{"formula": "thermal ALD of Ir on Ir(111) from Ir(hfac)(CO)2, then (CH3)3CNH2", "case": "doses: 10 Pa for 2 s then 100 Pa for 10 s, with 5 s purges, hfac: hexafluoroacetylacetonate", "xc": "a mean-field microkinetic model on r2SCAN+rVV10//rev-vdW-DF2 (worse than guessing on published processes)", "remark": "this model missed its lab check; the model has no sink for the precursor's carbon, so any that stays limits growth; no growth of Ir, with solid C favoured; that may be false, as this functional puts deposition too far uphill", "net Ir growth per cycle (100 °C) [atoms/nm²]": 0.00, "net Ir growth per cycle (200 °C) [atoms/nm²]": 0.00, "net Ir growth per cycle (300 °C) [atoms/nm²]": 0.00, "net Ir growth per cycle (400 °C) [atoms/nm²]": 0.0060}